Computed values

crystal & space group & system & functional & remark & result \\
\hline
m-HfO$_{2}$ & - & substitutional Co impurity at the Hf site, total magnetization (μB): 3 for q = +2, 2 for q = +1, metastable minimum for q = +1 & HSE06 & the same atoms are lower as another defect; the spin is unsure & offset ΔQ of the potential energy curve minima for charge states +2 and +1 3.41 amu^½ Å; peak atomic displacement for the +2/+1 charge-state pair 0.18 angstrom \\
Si-I & - & H interstitial neighboring a Ge substitutional, overall spin moment 0 μB when the defect charge is +1, 1 μB when it is 0 & DD-r2SCAN & one charge is never the lowest (negative U) & offset ΔQ of the potential energy curve minima for charge states +1 and 0 0.61 amu^½ Å; peak atomic displacement for the +1/0 charge-state pair 0.04 angstrom \\
beta-N$_{4}$Si$_{3}$ & - & substitutional Se impurity at the N site, N sublattice position coordinated by 3 Si atoms, mean separation 1.74 Å, total spin magnetization 0 μB (charge state -1), 1 μB (charge state -2), metastable state of the -1 defect & r2SCAN & it has rearranged away from the named sites; one charge is never the lowest (negative U) & offset ΔQ of the potential energy curve minima for charge states -1 and -2 4.36 amu^½ Å; peak atomic displacement for the -1/-2 charge-state pair 0.41 angstrom \\
alpha-quartz SiO2 & P3221 & S on O's site next to a vacancy of O, net spin 0 μB at charge 0 and 1 μB at charge -1 & r2SCAN & the same atoms are lower as another defect & offset ΔQ of the potential energy curve minima for charge states 0 and -1 4.34 amu^½ Å; peak atomic displacement for the 0/-1 charge-state pair 0.44 angstrom \\